DFT results

- 2H-SiC (P6₃mc), wurtzite starting geometry: DFT (LDA) relative energy vs. the R3m polymorph 3.02 meV atom⁻¹